First-principles data

Calculations on Cu(111) on YB6(111) (calcium hexaboride structure) with r2SCAN+rVV10 yield a reversible work per unit area to separate the interface into two free surfaces of 2.15 J m⁻², a work of adhesion Wad (at most 2γ_metal) of 2.15 J m⁻², an equilibrium wetting angle θeq of 81 degrees and an interfacial distance of 1.75 Å.